Within DD-r²SCAN, an interstitial B atom (B_i) in monoclinic hafnium dioxide (net spin 1 μB at charge +2 and 0 μB at charge +1, in a metastable form at charge +1) (remark: one charge is never the lowest (negative U); the host also self-traps holes; such values missed their lab check) is found to have a vertical emission energy for radiative capture of a hole by the defect in charge state +1 of 2.63 eV and a vertical valence-band-to-defect transition energy, initial charge +2 of 5.71 eV. Within DFT-r2SCAN, the B–In complex (B_Si–In_Si) in diamond cubic elemental silicon (space group Fd-3m, #227) (net spin 1 μB at charge -1 and 0 μB at charge -2) (remark: the pair isn't bound at some charges; such energies were too low in their lab check) is found to have a vertical optical emission energy, conduction band to defect, charge -1 before capture of 0.18 eV, a vertical photoionization energy for electron emission from charge state -2 of 0.38 eV, a vertical emission energy for radiative capture of a hole by the defect in charge state -2 of 0.39 eV and a vertical valence-band-to-defect transition energy, initial charge -1 of 0.59 eV. Re substituting for Si (Re_Si) in β-trisilicon tetranitride (net spin 1 μB at charge -2 and 0 μB at charge -3) was studied in DFT-r2SCAN (remark: one charge is never the lowest (negative U); such energies were too low in their lab check), where its vertical optical emission energy, conduction band to defect, charge -2 before capture equals 0.99 eV, its vertical photoionization energy for electron emission from charge state -3 equals 2.63 eV, its vertical emission energy for radiative capture of a hole by the defect in charge state -3 equals 2.35 eV and its vertical valence-band-to-defect transition energy, initial charge -2 equals 4.00 eV.